First-principles data

Calculations on InTaO<sub>4</sub> (indium tantalate) (P2<sub>1</sub>/c) with r²SCAN yield an E<sub>form</sub> of -2.6 eV per atom.